First-principles data

crystal	symmetry	case	theory	remark	ZPE-uncorrected E$_{bind}$(I_i–vacancy) with attraction taken as positive [eV]	trapping energy of interstitial iodine at the vacancy (positive if trapping is favourable, including r2SCAN zero-point energy) [eV]
IrAl	Pm-3m	I trapped at a vacancy of Al, I next to 8 Ir and 6 Al	RPBE on rescaled r2SCAN geometries	not checked against measurements; the real crystal is probably full of vacancies, unlike this ideal one; the small cell strains the interstitial, raising its energy	6.52	6.54
TaN	P$\bar{6}$m2, no. 187	iodine trapped by the tantalum vacancy, I coordination: 6 N + 8 Ta	PBEsol on rescaled r2SCAN geometries	not checked against measurements; the small cell strains the interstitial, raising its energy	10.91	10.93